DFT results

Q: What does r2SCAN+rVV10 give for trigonal NaPbYBr6 (P-31c)?
A: The effective mass of electrons in the (001) plane is 1.2 mₑ and the effective electron mass in the c direction is 0.78 mₑ.

Task: estimate the r2SCAN+rVV10 result for orthorhombic K2BaHgSb2 (Pmc21).
Answer: electron effective mass along [100] 0.067 mₑ, effective electron mass in the c direction 0.11 mₑ and electron effective mass along b 0.17 mₑ

Task: estimate the r²SCAN result for tetragonal RbAlF4 (P4/mbm).
Answer: effective mass of electrons in the (001) plane 0.51 mₑ and effective electron mass in the c direction 0.50 mₑ

Task: estimate the r²SCAN result for tetragonal Pb2OF2 (P42/nmc).
Answer: effective mass of electrons in the (001) plane 0.48 mₑ and effective electron mass in the c direction 0.79 mₑ

Task: estimate the r2SCAN+rVV10 result for triclinic LiAg2IBr6 (P1).
Answer: electron effective mass along [1−11] 0.47 mₑ, electron effective mass along an axis tilted 9 degrees from [110] 3.5 mₑ and electron effective mass along an axis tilted 16 degrees from [1−1−1] 16 mₑ

Q: What does r2SCAN+rVV10 give for rhombohedral SrThAs2 (R-3m)?
A: The effective mass of electrons in the (001) plane is 0.29 mₑ and the effective electron mass in the c direction is 0.30 mₑ.

Task: estimate the r2SCAN+rVV10 result for trigonal BiPoI (P3m1).
Answer: effective mass of electrons in the (001) plane 0.18 mₑ and effective electron mass in the c direction 0.37 mₑ

Q: What does r²SCAN give for orthorhombic Cu2MgO4 (Pbcm)?
A: The effective electron mass in the c direction is 0.42 mₑ, the electron effective mass along b is 1.8 mₑ and the electron effective mass along [100] is 14 mₑ.

Task: estimate the r2SCAN+rVV10 result for triclinic C2H8N4O6Zn (P-1).
Answer: electron effective mass along an axis tilted 5 degrees from [101] 5.4 mₑ and electron effective mass along an axis tilted 25 degrees from [110] 36 mₑ

Q: What does r2SCAN+rVV10 give for monoclinic C3H9Cl3GaOP (Cc)?
A: The m_e* (14° from [100]) is 0.73 mₑ, the effective electron mass at 14° to the ab-plane normal is 0.80 mₑ and the electron effective mass along b is 0.81 mₑ.

Q: What does r²SCAN give for BaNb2O6 (Pbam)?
A: The effective electron mass in the c direction is 0.51 mₑ, the electron effective mass along b is 2.9 mₑ and the electron effective mass along [100] is 4.5 mₑ.

Q: What does r2SCAN+rVV10 give for hexagonal KPbP (P63mc)?
A: The effective mass of electrons in the (001) plane is 0.15 mₑ and the effective electron mass in the c direction is 0.32 mₑ.

Q: What does r2SCAN+rVV10 give for monoclinic Mg(HSO4)2·H2O (P21/c)?
A: The electron effective mass along b is 0.52 mₑ, the electron effective mass at 9° from the normal to the bc plane is 0.53 mₑ and the electron effective mass at 9° from the c axis is 0.57 mₑ.

Q: What does r²SCAN give for tetragonal Ag3PaF8 (I4/mmm)?
A: The effective mass of electrons in the (001) plane is 16 mₑ and the effective electron mass in the c direction is 31 mₑ.

Task: estimate the r2SCAN+rVV10 result for orthorhombic K2Na(CO3)(HCO3)·2H2O (Pnma).
Answer: electron effective mass along b 0.57 mₑ, electron effective mass along [100] 0.61 mₑ and effective electron mass in the c direction 0.64 mₑ

Q: What does r²SCAN give for Cs2MgH4 (Pnma)?
A: The electron effective mass along [100] is 0.59 mₑ, the electron effective mass along b is 0.61 mₑ and the effective electron mass in the c direction is 1.6 mₑ.